Y3PtZn2 (P-3m1), (11-20) face, 9.8 Å film; PBEsol; density of states within about 0.2 eV of the Fermi level: 0.695 states/eV per atom
HfTiNi2, (11-20) film, about 8 Å thick (on the ordered crystal's own axes), with Pt for the outermost Ni; r2SCAN; density of states within about 0.2 eV of the Fermi level: 0.814 states/eV per atom
Hf2TaSn2Se10 (C2/m), sheet, 2 layers; rVV10 (remark: doubtful: the cells may differ in a second way, such as a distortion that only some of them made, so their differences needn't come from the stated change); density of states within about 0.2 eV of the Fermi level: 0.141 states/eV per atom
ZrPd2Zn2 (P4/mbm), (100) face, 11.0 Å film; PBEsol; density of states within about 0.2 eV of the Fermi level: 0.694 states/eV per atom